Formula	Symmetry	Method	Wavelength (dip in reflectance) [nm]	Reflectance (dip in reflectance) [%]
InMg2Sc	Amm2	r2SCAN	400	52
Zn24Sc5	I-43m	r2SCAN	540	58
Ga2Zn4Ti3	C2/m	r2SCAN	500	39
Sc6Sb2Te3Se	C2/m	r2SCAN	580	31
Ir3NaB2	P6/mmm	r2SCAN	570	33
GaZnNi2Sc4	R-3m	r2SCAN	720	33
Sc6SiP2Te3	C2/m	r2SCAN	460	35
Cu2F3	Imm2	r2SCAN+U	500	2
Ag5Ge2O6	P-31m	r2SCAN	580	16
CuRhZrHf	F-43m	r2SCAN	460	26
Ru6ZrP4	P-6m2	r2SCAN	560	52
Au2ScY3	Pmc2_1	r2SCAN	400	41